First-principles data

HSE06 predicts that a neutral Sc vacancy (site 4 of 6) in InSc₆YN₈ [R3m] (48-atom cell) (remark: doubtful: the moment doesn't fit the electron count, so bands are partly filled on this k-mesh) has a calculated widest gap near the Fermi level of 1.259 eV, a calculated gap between filled and empty levels of 0.000 eV, a net spin moment of the cell of 2.5 μB and a largest spin moment on one atom of 0.480 μB.
HSE06 gives Ga₄Se₃Te₃ [Cm] a calculated widest gap near the Fermi level of 1.626 eV and a calculated gap between filled and empty levels of 1.626 eV.